DFT results

We ran RPBE//r2SCAN+rVV10 on the reaction SiH2Cl2(g) → SiH2Cl* + Cl* (dissociative adsorption; SiH2Cl goes to the C atom and Cl to the Si atom) at two bonded surface atoms (bare Si and bare C) on otherwise H-terminated 4H-SiC(11-20) (1.07 nm² slab cell) (remark: not checked against measurements) and found that its ΔE_ads before reaction (negative if bound) is 0.23 eV and its product energy referenced to the separated reactants is -1.06 eV.

When the etch step (*Si)2(*SiCl)SiCl + HCl(g) → (*Si)(*SiCl)SiCl2 + *SiH (HCl breaking the Si-Si back bond; biaxially strained by +2%) on Si(100)(2×1) with two Cl atoms per dimer (one on each Si) (periodic slab with a lateral area of 1.23 nm²) is calculated with r2SCAN+rVV10 (remark: not checked against measurements), the energy of adsorption before reaction (negative = favourable) is -0.16 eV and the relative energy of the product (separated reactants = 0) is 0.00 eV.